[HSE06] Cu₃Sn (I4/mmm) (remark: doubtful: it includes the strain energy of another functional's geometry): ΔEf = -0.01 eV atom⁻¹ [observed: Cu3Sn (orthorhombic Cu3Ti type, Pmmn): formation enthalpy -32.8 kJ/mol, or -0.085 eV/atom]